1. NbAl (space group P-6m2), (11-20) surface, 5.9 Å film: PET-OMat-S (machine-learned potential) surface energy 1.69 J/m²